DFT results

compound & space group & system & method & remark & result \\
\hline
Cs3P2I9 & P-3m1 & (0001) surface plane & the study of adsorption in HSE06 (starting from r2SCAN+rVV10's structures) & - & adsorption energy E_ads of CO calculated with the HSE06 hybrid functional -0.06 eV \\
ordered Ga0.2Al0.8Sb & Imm2 & (0 1 0) surface plane & the study of adsorption in HSE06 (starting from r2SCAN's structures) & - & adsorption energy E_ads of CO calculated with the HSE06 hybrid functional -0.53 eV \\
CsMn4Cl9 & I41/a & (110) surface & the study of adsorption in HSE06 (starting from r2SCAN's structures) & - & adsorption energy E_ads of CO calculated with the HSE06 hybrid functional -0.25 eV \\
Na6In5SnSb6 & P31m & (0001) surface plane & the study of adsorption in HSE06 (starting from r2SCAN's structures) & on one of two sides that nearly tie & adsorption energy E_ads of CO calculated with the HSE06 hybrid functional -0.09 eV; HSE06 adsorption energy difference E_ads(H) − E_ads(CO) 0.02 eV \\